Simulation summary

Within SevenNet-0 (machine-learned potential), SrCuAsF (P4/nmm) is found to have a wavenumber of the lowest-lying optical phonon at the Brillouin zone centre (negative if imaginary) of 55.87 cm⁻¹.
Within GGA-PBEsol, Pb5GeTe6 (C2/m) is found to have a wavenumber of the lowest-lying optical phonon at the Brillouin zone centre (negative if imaginary) of -29.82 cm⁻¹.
Ca4Ga6O13 (I-43m) was studied in r²SCAN, where its wavenumber of the lowest-lying optical phonon at the Brillouin zone centre (negative if imaginary) equals 47.32 cm⁻¹.
Within MACE-MPA-0+D3(BJ) (machine-learned potential), Hf2ZrSSe5 (Cm) ((001)-plane biaxial strain: +1%) is found to have a wavenumber of the lowest-lying optical phonon at the Brillouin zone centre (negative if imaginary) of 53.67 cm⁻¹.
Within r²SCAN, TaSi5C4Ge2 (P3m1) is found to have a wavenumber of the lowest-lying optical phonon at the Brillouin zone centre (negative if imaginary) of 29.95 cm⁻¹.
Within HSE, Ag3Tl2BiO6 (C2/m) ((100)-plane biaxial strain: +0.8%) is found to have a wavenumber of the lowest-lying optical phonon at the Brillouin zone centre (negative if imaginary) of 26.56 cm⁻¹.
Within GGA-PBEsol, c-hafnium(IV) nitride (+1.5% [110] uniaxial strain) is found to have a wavenumber of the lowest-lying optical phonon at the Brillouin zone centre (negative if imaginary) of 96.02 cm⁻¹.
Within MACE-MPA-0 (machine-learned potential), SnPb2SSe2 (P-3m1) is found to have a wavenumber of the lowest-lying optical phonon at the Brillouin zone centre (negative if imaginary) of 36.11 cm⁻¹.
Zr4Si2CN (P-3m1) was studied in GGA-PBEsol, where its wavenumber of the lowest-lying optical phonon at the Brillouin zone centre (negative if imaginary) equals 86.97 cm⁻¹.
Within r2SCAN+D3(BJ), Bi2Se2Te (R3m) is found to have a wavenumber of the lowest-lying optical phonon at the Brillouin zone centre (negative if imaginary) of 38.36 cm⁻¹, a mean phonon thermal conductivity κph at a temperature of 300 K of 1.726 W m⁻¹ K⁻¹, a phonon thermal conductivity perpendicular to the c-axis at room temperature of 2.219 W m⁻¹ K⁻¹, a κph ∥ c at room temperature of 0.741 W m⁻¹ K⁻¹ and a directionally averaged lattice thermal conductivity at room temperature without isotope scattering of 1.730 W m⁻¹ K⁻¹. Experiment gives Bi2Se2Te (R-3m) a thermal conductivity of 1.45 W/(m K) (total, n-type) and a thermal conductivity of 1.45 W/(m K) (n-type).
Within SevenNet-l3i5 (machine-learned potential), CaRu2SiGe (I4mm) is found to have a wavenumber of the lowest-lying optical phonon at the Brillouin zone centre (negative if imaginary) of 118.1 cm⁻¹.
Within GGA-PBEsol, anti-CdI2-type dititanium oxide (+3% shear, axes [11-20] and [1-100]) is found to have a wavenumber of the lowest-lying optical phonon at the Brillouin zone centre (negative if imaginary) of 150.6 cm⁻¹.
Ca2Co3Au (R-3m) was studied in GGA-PBEsol, where its wavenumber of the lowest-lying optical phonon at the Brillouin zone centre (negative if imaginary) equals 117.7 cm⁻¹.
Within MACE-MPA-0 (machine-learned potential), Ti2GeC (R3m) is found to have a wavenumber of the lowest-lying optical phonon at the Brillouin zone centre (negative if imaginary) of 105.3 cm⁻¹.
Sc3In3ZrSe8 (R-3m) was studied in PET-OMAD-S+D3(BJ) (machine-learned potential), where its wavenumber of the lowest-lying optical phonon at the Brillouin zone centre (negative if imaginary) equals 44.87 cm⁻¹.
Within r²SCAN, ScRuNiIn (F-43m) is found to have a wavenumber of the lowest-lying optical phonon at the Brillouin zone centre (negative if imaginary) of 169.2 cm⁻¹.